Calculated properties

[r²SCAN] O_i near the interface between amorphous Al2O3 and β-Ga2O3(-201), 4.2 Å into the β-Ga2O3 from interface 1, bonded to 2 O at charge +2, bonded to 3 Ga at charge -2 (remark: one site in one model; not converged with the cell's size; the same calculation in HSE06 missed its lab check): (0/-2) charge-state transition level above the valence-band edge of β-Ga2O3 = 2.15 eV
[HSE] O vacancy with added F near the interface of amorphous SiO2 on β-Ga2O3(-201), β-Ga2O3, 1.0 Å from interface 1 (remark: one site in one model; one charge is only metastable; this method missed its lab check): (0/-1) charge-state transition level above the valence-band edge of β-Ga2O3 = 4.44 eV